| crystal | case | theory | remark | ⁶⁷Zn quadrupolar coupling constant C_Q [MHz] |
|---|---|---|---|---|
| amorphous In-Ga-Zn oxide (In:Ga:Zn = 2:1:3) | Zn atom (bonded to 4 O; 2.45 Å from the defect) at interstitial H (charge +1; as a hydroxyl; nearest metals Zn at 2.4 Å, In at 2.7 Å, In at 2.7 Å, Zn at 2.9 Å and Zn at 3.0 Å) | LAK on r²SCAN geometries | such values missed their lab check; a learned potential made the glass | -23.1 |